First-principles data

harmonic transition-state theory on RPBE//rev-vdW-DF2 run on cleavage of SiCl4* into SiCl3* + Cl* on a δ-Ni2Si(100) slab (cell axes b < a < c) terminated by Ni and pre-covered by 13.4 Si per nm², slab cell with a surface area of 1.05 nm² (remark: the surface itself rearranges; the saddle is mainly another motion than the bond's breaking) finished: log10 of the backward rate constant in s⁻¹ (300 °C, per site at unit coverages) = -6.3
harmonic transition-state theory on RPBE//rev-vdW-DF2 run on the reaction SiHCl3* → SiHCl2* + Cl* on Si-terminated CoSi2(111) precovered with 0.7 iPr-dad per nm², 1.49 nm² cell, iPr-dad: 1,4-diisopropyl-1,4-diazabutadiene finished: log10 of the backward rate constant in s⁻¹ (300 °C, per site at unit coverages) = -2.3, log10 of the reaction probability per collision from the gas (300 °C, if the layer doesn't block it) = -15.4
harmonic transition-state theory on optB88-vdW//rev-vdW-DF2 run on reaction Co(tmeda)Cl2* + Si(CH3)3* → Co(tmeda)Cl* + SiCl(CH3)3* on Co(0001), tmeda: tetramethylethylenediamine (remark: the same calculation in rev-vdW-DF2 missed its lab check on barriers; a pose with a barely broken bond is lower; the barrier may be far too high, as the path may not begin at the reactant's lowest pose; the path may not begin at the reactant's pose; only an estimate, as no saddle converged) finished: log10 of the backward rate constant in s⁻¹ (300 °C, per site at unit coverages) = 3.1
harmonic transition-state theory on r2SCAN+rVV10//rev-vdW-DF2 run on the reaction MoCl5* → MoCl4* + Cl* on Mo(321) precovered with 7.2 Cl per nm², 1.11 nm² cell (remark: the same calculation in rev-vdW-DF2 missed its lab check on clean surfaces' barriers; the layer rearranges into a higher form than its reference, and a lower one may exist; an adsorbed state may be short-lived; it may split as it lands; the barrier may be too high, as the path starts above the reactants' lowest state; no saddle was found on the path) finished: log10 of the backward rate constant in s⁻¹ (300 °C, per site at unit coverages) = -8.4
harmonic transition-state theory on RPBE//rev-vdW-DF2 run on the reaction Ru(CH2CHCHCH2)(PhEt)* → Ru(CH2CHCHCH)(PhEt)* + H* on Ru(10-15), PhEt: ethylbenzene (remark: an adsorbate's ring lies on the surface, and has nearly left its metal) finished: log10 of the backward rate constant in s⁻¹ (300 °C, per site at unit coverages) = -4.4
harmonic transition-state theory on RPBE//rev-vdW-DF2 run on H2* → 2 H* on Al/Ir-terminated IrAl(110) with 8.8 Cl atoms per nm² preadsorbed, slab cell with a surface area of 1.02 nm² (remark: the surface itself rearranges; the barrier may be too low, as DFT didn't follow the whole path) finished: log10 of the backward rate constant in s⁻¹ (300 °C, per site at unit coverages) = -4.9
harmonic transition-state theory on r2SCAN+rVV10//rev-vdW-DF2 run on reaction Al(dmap)I2* → Al(dmap)I* + I* on Al/Ni-terminated NiAl(110), dmap: 1-dimethylamino-2-propoxide (remark: the same calculation in rev-vdW-DF2 missed its lab check on barriers; the barrier may be too low, as DFT didn't follow the whole path) finished: log10 of the backward rate constant in s⁻¹ (300 °C, per site at unit coverages) = 5.3
harmonic transition-state theory on rev-vdW-DF2 run on surface reaction CH3CH2OH_ads → CH3CHOH_ads + H_ads on Rh(111) with 9.9 × 10¹⁴ cm⁻² of preadsorbed F, slab cell with a surface area of 1.01 nm² (remark: this method missed its lab check on clean surfaces' barriers; includes a transfer of charge that depends on the cell, and is probably overstated) finished: log10 of the backward rate constant in s⁻¹ (300 °C, per site at unit coverages) = 0.7
harmonic transition-state theory on optB88-vdW//rev-vdW-DF2 run on splitting of surface-bound NO into adsorbed nitrogen and oxygen atoms on Si/Ti-terminated Ti5Si3(0001) (remark: the same calculation in rev-vdW-DF2 missed its lab check on barriers; the program warned about an electronic state; an adsorbed atom has sunk below the surface) finished: log10 of the backward rate constant in s⁻¹ (300 °C, per site at unit coverages) = -45.8
harmonic transition-state theory on rev-vdW-DF2 run on conversion of adsorbed CHC(O)CCHO and adsorbed oxygen into adsorbed CC(O)CCHO and adsorbed OH on Ir(100) (remark: this method missed its lab check on barriers) finished: log10 of the backward rate constant in s⁻¹ (300 °C, per site at unit coverages) = 10.1
harmonic transition-state theory on RPBE//rev-vdW-DF2 run on reaction H2* → 2 H* on Al-terminated Al3Ti(110) precovered with 21.4 H per nm², slab cell with a surface area of 1.4 nm² (remark: the surface itself rearranges; the barrier may be too high, as the path starts above the reactants' lowest state; the layer rearranges into a higher form than its reference, and a lower one may exist; DFT didn't follow the whole path) finished: log10 of the backward rate constant in s⁻¹ (300 °C, per site at unit coverages) = 2.6
harmonic transition-state theory on RPBE//rev-vdW-DF2 run on reaction Ti(CH3)Cp2* → Ti(CH3)(Cp)* + (Cp)* on Si/Ti-terminated C54-TiSi2(131) (axes a < b < c) finished: log10 of the backward rate constant in s⁻¹ (300 °C, per site at unit coverages) = -2.5
harmonic transition-state theory on RPBE//rev-vdW-DF2 run on Zn(C2H5)Cl(a) → Zn(C2H5)(a) + Cl(a) on the Ni(111) facet (remark: no saddle, as the path falls straight to the products; a reactant or product has no intact minimum) finished: log10 of the backward rate constant in s⁻¹ (300 °C, per site at unit coverages) = 8.1
harmonic transition-state theory on r2SCAN+rVV10//rev-vdW-DF2 run on SiBr3N(CH3)2* dissociating to N(CH3)2* + SiBr3* on Mo/Si-terminated tetragonal MoSi2 (110) (remark: the same calculation in rev-vdW-DF2 missed its lab check on barriers; only an estimate, as no saddle converged) finished: log10 of the backward rate constant in s⁻¹ (300 °C, per site at unit coverages) = 1.6, log10 of the reaction probability per collision from the gas (300 °C) = 0.0
harmonic transition-state theory on RPBE//rev-vdW-DF2 run on dissociation of adsorbed SiH2Cl2 into adsorbed SiHCl2 and adsorbed H on the Si-terminated (011) surface of PtSi (b < a < c setting) precovered with 17.7 Pt per nm², slab cell with a surface area of 1.58 nm² (remark: an adsorbed state may be short-lived) finished: log10 of the backward rate constant in s⁻¹ (300 °C, per site at unit coverages) = 1.6
harmonic transition-state theory on r2SCAN+rVV10//rev-vdW-DF2 run on the reaction Al(CH3CH(CH2)CH3)2(Cp)* → Al(CH3CH(CH2)CH3)(Cp)* + CH3CH(CH2)CH3* on Al-terminated Ni2Al3(10-11) (remark: the same calculation in rev-vdW-DF2 missed its lab check on barriers) finished: log10 of the backward rate constant in s⁻¹ (300 °C, per site at unit coverages) = 5.2, log10 of the reaction probability per collision from the gas (300 °C) = 0.0
harmonic transition-state theory on rev-vdW-DF2 run on Si3H8_ads + Cl_ads → SiH3SiH2SiH2_ads + HCl_ads on mixed Ni/Si-terminated NiSi(111) pre-covered with 6.9 Cl per nm², slab cell with a surface area of 1.16 nm² (remark: this method missed its lab check on clean surfaces' barriers; the surface itself rearranges) finished: log10 of the backward rate constant in s⁻¹ (300 °C, per site at unit coverages) = 4.0
harmonic transition-state theory on r2SCAN+rVV10//rev-vdW-DF2 run on the reaction Cu(Me-amd)* → Cu* + Me-amd* on Al-terminated θ-CuAl2(001), Me-amd: N,N'-dimethylacetamidinate (remark: the same calculation in rev-vdW-DF2 missed its lab check on barriers; the surface itself rearranges; the saddle has no imaginary mode on a rigid slab) finished: log10 of the backward rate constant in s⁻¹ (300 °C, per site at unit coverages) = 6.4
harmonic transition-state theory on rev-vdW-DF2 run on SiHCl3* → SiCl3* + H* on the Sc/Si-terminated ScSi(010) surface (lattice constants c < a < b) (remark: this method missed its lab check on barriers; the path may rise further; it probably has a faster way to split; only an estimate, as no saddle converged; a reactant or product has no intact minimum; further bonds break past the saddle) finished: log10 of the backward rate constant in s⁻¹ (300 °C, per site at unit coverages) = 13.1
harmonic transition-state theory on RPBE//rev-vdW-DF2 run on step in which adsorbed Al(CH3)2Cl and adsorbed RuCl2(CO)3 react to give adsorbed Al(CH3)2Cl2 and adsorbed RuCl(CO)3 on Al/Ru-terminated RuAl(110) (remark: a bond is so stretched that an adsorbate may be little more than its pieces; only an estimate, as no saddle converged; further bonds break past the saddle) finished: log10 of the backward rate constant in s⁻¹ (300 °C, per site at unit coverages) = 9.8
harmonic transition-state theory on r2SCAN+rVV10//rev-vdW-DF2 run on reaction TaHCp2(NH)* → TaHCp2* + NH* on N-terminated ε-TaN(10-11) (remark: the same calculation in rev-vdW-DF2 missed its lab check on barriers; an adsorbate's ring lies on the surface, and has nearly left its metal) finished: log10 of the backward rate constant in s⁻¹ (300 °C, per site at unit coverages) = 1.0
harmonic transition-state theory on RPBE//rev-vdW-DF2 run on SiH4* → SiH3* + H* over Si-terminated NbSi2(10-12) in the presence of 3.9 N(CH3)2 per nm², slab cell with a surface area of 1.53 nm² (remark: the layer rearranges into a higher form than its reference, and a lower one may exist) finished: log10 of the backward rate constant in s⁻¹ (300 °C, per site at unit coverages) = 9.3
harmonic transition-state theory on RPBE//rev-vdW-DF2 run on reaction SiH3CH3* → SiH2CH3* + H* on Si-terminated tetragonal WSi2(112) precovered with 4.8 CH3 per nm², slab cell with a surface area of 1.24 nm² (remark: the surface itself rearranges; the layer rearranges into a higher form than its reference, and a lower one may exist; the barrier may be too low, as DFT didn't follow the whole path; DFT didn't follow the whole path) finished: log10 of the backward rate constant in s⁻¹ (300 °C, per site at unit coverages) = 2.8, log10 of the reaction probability per collision from the gas (300 °C, if the layer doesn't block it) = -20.4